Simulation summary

## mcconnellite (copper(I) chromite)
B3LYP results
remark: in its own antiferromagnetic order
magnetic moment: 0.00 μB/atom

## zincblende beryllium selenide
revPBE results
volume per atom: 17.7 Å³/atom